crystal	space group	method	remark	result
NbTaSc2Ge2	P-4m2	optB86b-vdW	-	volume per atom 18.9 Å³/atom
Ga2Zn6Ca3Sr	R3m	r²SCAN+SOC	-	formation energy -0.31 eV per atom
AlNiFeTi	F-43m	EAM (force field)	without LO-TO splitting	ω_max(Γ) 260 cm^-1
Zn3CuCa2	R-3m	DFT-HSE06	-	near-Fermi-level density of states (DOS, window half-width ≈ 0.2 eV) 0.470 states/eV per atom